Calculations on an In atom (bonded to 6 O; 2.94 Å from the defect) at interstitial H (charge +1; as a hydroxyl; nearest metals Ga at 2.3 Å, In at 2.6 Å, Ga at 2.6 Å, Zn at 2.7 Å and Ga at 2.9 Å) in amorphous InGaZnO4 (a-InGaZnO4) with r2SCAN meta-GGA (remark: such values missed their lab check, which had only other elements; a learned potential made the glass) yield a C_Q(¹¹⁵In) of -150 MHz and a quadrupole asymmetry parameter η of 0.75. With r²SCAN+rVV10, we obtain for the reaction Si3H8(g) + H* → SiH3* + Si2H6(g) (exchange with a surface group; the molecule's Si atom gives one of its own H atoms to the leaving group, and takes the surface's) at a surface Si atom on H-covered Si0.75Ge0.25(001)-2×1, coherently strained to Si (−1.0% in-plane strain) (2.36 nm² cell) (remark: not checked against measurements; one random arrangement of the alloy) an adsorption energy prior to reaction, negative for binding of -0.43 eV, a ΔE_rxn from the separated reactants to the separated products of -0.23 eV, an energy of reaction from isolated reactants to adsorbed products, before any product desorbs of -0.48 eV and an E_des of the gaseous product of 0.25 eV. With transition-state theory on optB88-vdW//r²SCAN+rVV10, we obtain for the reaction SiH3Me → SiH2Me* + H* (opening one of the surface's Si-Si bonds; SiH3Me = methylsilane) on Si(100)-(2×1) with two Cl per dimer, one on each dimer atom (1.18 nm² cell, gas at 10 Pa) (remark: r2SCAN+rVV10 missed its lab check on sticking probabilities; a higher saddle may lie on the way; with estimated vibrations) a log10 of the first-order rate constant for reaction of the adsorbed species, in s⁻¹, at 250 °C of -9.6. With r2SCAN meta-GGA, we obtain for pristine (001) surface of CrB-type ZrAl (primitive surface cell) an outermost interlayer spacing change (+ expansion, − contraction) of -2.0 %. Calculations on the gas-phase reaction NiHCl → Ni + HCl with ωB97M(2)//PBE0-D3(BJ) (remark: not checked against measurements; the saddle lies below the separated products; the program warned about an electronic state) yield a single-step barrier height in enthalpy at 298 K of 148.7 kJ mol⁻¹. With ωB97M-V//r²SCAN+rVV10 with a CCSD(T) cluster correction, we obtain for the reaction GeH4(g) + H* → GeH3* + H2(g) (exchange with a surface group; the molecule's Ge atom gives one of its own H atoms to the leaving group, and takes the surface's) at a surface Si atom on hydrogen-passivated silicon (001) 2×1 surface with one buried Ge atom just under the reaction site (2.36 nm² cell) (remark: not checked against measurements) an adsorption energy prior to reaction, negative for binding of -0.26 eV, a ΔE_rxn from the separated reactants to the separated products of -0.29 eV, an energy of reaction from isolated reactants to adsorbed products, before any product desorbs of -0.36 eV and an E_des of the gaseous product of 0.07 eV. With scalar-relativistic LDA, we obtain for an isolated system of one neutral hydrogen atom and one neutral cesium atom (lowest electronic state found, relative to the separate atoms) (remark: not checked against measurements) an E_int at R = 0.05 Å of 10208.9 eV, an E_int at R = 0.07 Å of 6370.7 eV, an E_int at R = 0.1 Å of 3698.3 eV, an E_int at R = 0.125 Å of 2566.7 eV, an E_int at R = 0.15 Å of 1884.6 eV and an E_int at R = 0.2 Å of 1133.4 eV. With r²SCAN+rVV10, we obtain for a free-standing rutile (P42/mnm) TiO2(100) slab with 6 cation layers (2×2 cell, with 1 H2O taken up on each face per 54 Å² cell) (remark: not checked against measurements; sensitive to the arrangement of H) an abs. face-to-face vacuum-level offset of 0.01 eV and a shift in bulk-based ionization potential from the bare-slab value (averaged over both surfaces) of -0.29 eV. Calculations on the reaction SiH3(NiPr2) → SiH3* + NiPr2* (SiH3(NiPr2) = (diisopropylamino)silane) on clean molybdenum (110) surface (1.12 nm² cell) with rev-vdW-DF2//r²SCAN+rVV10 (remark: r2SCAN+rVV10 missed its lab check on barriers) yield an E_TS − E_IS, with the adsorbed state as initial state (IS) of 0.53 eV and a transition-state energy relative to the separated reactants of -2.38 eV. With r2SCAN meta-GGA, we obtain for Br bound to a monovacancy in cubic tungsten (space group Im-3m) (vacancies in equilibrium, under 1 bar each of HBr and H2, if no compound forms) (remark: not checked against measurements) a log₁₀ solubility of Br (Br/host atomic ratio) at 100 °C of -78.8, a log₁₀ solubility of Br (Br/host atomic ratio) at 400 °C of -45.5 and a log₁₀ solubility of Br (Br/host atomic ratio) at 800 °C of -30.0. Calculations on an O vacancy near the interface of amorphous Al2O3 on amorphous In3GaZn2O8 (4.2 Å into the amorphous Al2O3 from interface 2, at a site bonded to 3 Al) with HSE06 hybrid DFT (remark: one site in one model) yield a net spin moment of the cell at charge +2 of 0.00 μ_B and a minimum aluminum–aluminum separation across the vacancy in the +2 charge state of 3.24 angstrom. With r²SCAN-D4//ωB97X-D3(BJ), we obtain for the gas-phase dissociation WPhF5 → WF5 + Ph (remark: not checked against measurements) a ΔE_diss(0 K) of 2.64 eV. Calculations on the reaction Mo(MeCp)(CO)2(NO) → Mo(MeCp)(CO)(NO)* + CO (Mo(MeCp)(CO)2(NO) = dicarbonyl(methylcyclopentadienyl)(nitrosyl)molybdenum) at a full inhibitor layer of acetylacetone (enol) (bound by Hacac + OH* → C5H7O2* + H2O; 3.6 per nm²) on a-Al2O3 with an OH site density of 7.2 sites/nm² (1.11 nm² cell) with rev-vdW-DF2//r²SCAN+rVV10 (remark: not checked against measurements; a surface atom is drawn up, over an unknown barrier; an unconfirmed saddle; one patch of a glass that a learned potential made; the slab has a lower form) yield a transition-state energy relative to the separated reactants of 2.00 eV, an E_TS − E_IS, with the adsorbed state as initial state (IS) of 2.54 eV and a transition-state destabilization by the inhibitor (positive if raised), inhibited minus uninhibited surface at their respective best sites of 1.65 eV. With DFT (PBEsol), we obtain for a single adsorbed Ir atom on Ir(111) surface-alloyed with Mn to 25% of the top layer (remark: the same calculation in r2SCAN+rVV10 missed its lab check on metal adatoms; the added element's arrangement is assumed) an adatom binding energy relative to the free atom (negative = bound) of -6.503 eV. With r²SCAN+rVV10, we obtain for atomic S adsorbed on α-quartz SiO2(0001) with 9.7 geminal silanols per nm² (coverage 0.70 per nm²) (remark: at best metastable, as a reacted form is lower in r2SCAN+rVV10) an E_def,surf of 0.71 eV, an adsorbate-surface interaction energy E_int at the adsorbed geometry of -1.22 eV, a non-local dispersion part of the adsorption energy of -0.13 eV, a change in vibrational zero-point energy (ZPE) due to adsorption of 0.04 eV and a highest harmonic wavenumber of the adsorbate of 699 cm⁻¹. With PBE0-D3(BJ)//ωB97X-D3(BJ), we obtain for the gas-phase ion-pair formation e⁻ + cyclohexene → C6H9⁺ (SMILES [CH]1C=CCCC1) + H⁻ + e⁻ (remark: not checked against measurements) a thermodynamic threshold energy at 0 K of 9.75 eV.